Calculated properties

## interstitial Cu near the interface of amorphous HfO2 on amorphous In3GaZn2O8, 0.5 Å into the amorphous In3GaZn2O8 from interface 2, bonded to 4 O + 1 Zn at charge +3, bonded to 2 O + 1 Zn at charge +1
HISS results
remark: one site in one model; the glass itself may hold the carrier; includes a wider rearrangement of the stack; not converged with the cell's size
thermodynamic transition level ε(+3/+2) relative to the valence band maximum of amorphous In3GaZn2O8: 0.65 eV

## oxygen interstitial close to the amorphous Al2O3/amorphous In3GaZn2O8 interface, located 7.3 Å from interface 2 within a-In3GaZn2O8, at q = +2 bonded to 1 In + 1 O + 1 Zn, at q = -2 bonded to 2 In + 2 Zn
HSE results
remark: one site in one model; a metastable level; this method missed its lab check
thermodynamic transition level ε(+1/0) relative to the valence band maximum of amorphous In3GaZn2O8: 1.04 eV
(+1/0) charge transition level below the CBM of amorphous In3GaZn2O8: 1.22 eV
thermodynamic transition level ε(+1/0) relative to the valence band maximum of amorphous Al2O3: 1.50 eV
(+1/0) charge transition level below the CBM of amorphous Al2O3: 3.93 eV